ZrWO5 in C2 (C2 order) was studied in DFT-PBE, where its volume per atom equals 14.7 A^3/atom.